Calculated properties

NiY2N2 [I4/mmm]
functional: LDA
calculated band gap: 0.0 eV

Mg2Cd2S3Se [Cm], (010) surface, 6.2 Å film
functional: TASK
calculated band gap: 4.0 eV